First-principles data

Calculations on the reaction O-H* + B(OMe)3 → O-B(OMe)2* + MeOH (first ligand exchange) on α-cristobalite SiO2(101) at a hydroxyl coverage of 4.9 nm⁻² (one OH per silanol Si) (periodic cell with a 1.63 nm² cross section) with transition-state theory on HSE06-D3(BJ)//r2SCAN+rVV10 (remark: r2SCAN+rVV10 missed its lab check on barriers) yield a base-10 logarithm of the forward reaction rate constant (s⁻¹) from the adsorbed complex at 100 °C of -2.4, a base-10 logarithm of the forward reaction rate constant (s⁻¹) from the adsorbed complex at 200 °C of 0.6, a base-10 logarithm of the forward reaction rate constant (s⁻¹) from the adsorbed complex at 300 °C of 2.4 and a base-10 logarithm of the forward reaction rate constant (s⁻¹) from the adsorbed complex at 400 °C of 3.8.